Simulation summary

We ran r²SCAN on V2SiC (space group P63/mmc) and found that its modulus of rigidity is 130 GPa and its elastic modulus (E) is 326 GPa.
We ran r²SCAN on the (110) surface of Bi4Sc3InO16 (space group P2) and found that its E_surf is 1.33 J/m2.
When the point defect H_i in K5In4Br9 (space group I4/mmm) is calculated with r2SCAN+rVV10, against HSE06's band edges, the acceptor ionization energy ΔEA from the valence band edge is 0.80 eV, the depth of the deepest CTL from the closest band edge is 0.80 eV and the E_f(H_i⁺, EF = E_VBM) is 1.06 eV.
We ran DD-r2SCANH on MgBeSi2C3 (space group P63/mmc) and found that its theoretical band gap is 2.67 eV.